Task: estimate the PBEsol ΔSCF on r2SCAN+rVV10 geometries result for a C atom (in C5H7O2; bonded to H and 2 C, and to C of the surface) of reacted acetylacetone (enol) (split into C5H7O2 (on C) and H (on C)) on clean diamond(100)-(2×1) surface with symmetric dimers (surface coverage 0.99 nm⁻²) (remark: other products may be lower).
Answer: binding energy Eb of the carbon 1s level with respect to the vacuum level of the surface without adsorbates (calibrated to one measured line) 290.50 eV and C 1s BE shift from the substrate signal -0.56 eV

Task: estimate the PBEsol result for the band of the O-C stretch of CH3 bonded to O (one mode per cell) at the reacting site before the step OMe* + H* → MeOH (earlier: MeOH dissociates at a bond to H) on clean (110) surface of molybdenum (cell area 1.1 nm²) (remark: not checked against measurements).
Answer: absolute IR intensity A per cell (E-field perpendicular to the surface) 42 km/mol

Task: estimate the r2SCAN+rVV10 result for the reaction O-In(NMe2)2* + NH3 → O-In(NH2)(NMe2)* + HNMe2 (co-reactant's ligand exchange; following O-H* + In(NMe2)3 → O-In(NMe2)2* + HNMe2; the grafted In is bonded to one O and one OH of the surface) on (101) surface of α-cristobalite SiO2 with 4.9 Q³ silanols per nm² (1.63 nm² supercell) (remark: this method missed its lab check on barriers; a barrierless path may exist; a higher saddle may lie on the way; a lower path may exist; the saddle covers only a later part of the step; the starting surface has a lower form).
Answer: intrinsic activation energy (adsorbed state to transition state) 0.39 eV and transition-state energy relative to the separated reactants -0.50 eV

Task: estimate the rev-vdW-DF2 result for H2O2* → OOH* + H* on acac-precovered Ir(111) (3.1 acac/nm²) (1.61 nm² cell, acac: acetylacetonate) (remark: this method missed its lab check on clean surfaces' barriers; the layer has a lower arrangement that the search missed; the search may have missed a lower arrangement of the layer).
Answer: activation energy from the adsorbed reactant 0.49 eV

Q: What does PBEsol give for a 2-atom Sb cluster on bare Ge(100), with buckled dimers (p(2×2)) (unreacted with the surface) (remark: the same calculation in r2SCAN+rVV10 missed its lab check)?
A: The energy difference between heaped or upright and flat-lying structures (former minus latter) is 2.56 eV.

Task: estimate the HISS result for Bi replacing Al in alpha-Al2O3 (net spin moment: 0 μB for charge 0, 1 μB for charge -1).
Answer: generalized coordinate change ΔQ, charge states 0/-1 3.86 amu^½ Å and maximum ionic displacement between the 0 and -1 charge states 0.24 Å

Q: What does HISS give for a regular Ga atom (as a self-trapping site) near the interface of amorphous Al2O3 on amorphous InGa3Zn2O8 (4.1 Å into the amorphous InGa3Zn2O8 from interface 1, at a site bonded to 4 O, Fermi level at the VBM of amorphous InGa3Zn2O8) (remark: one site in one model; not checked against measurements)?
A: The E_f(q = 0) relative to the neutral as-built site is 0.00 eV.

Q: What does HSE06 give for an added Cl atom (bonded to 1 Si at 2.04 Å; 1.3 Å into the amorphous SiO2 from the Si/SiO2 interface at the channel's lower face) at a Si dangling bond (backed by two Si and one O) with added Cl (charge 0; 0.4 Å into the amorphous SiO2 from the Si/SiO2 interface at the channel's lower face) in a stack of La-doped HfO2/SiO2 dielectric stack on the (001) surface of silicon (remark: one small model of the interface)?
A: The Cl IAO charge (ground state) is -0.28 e.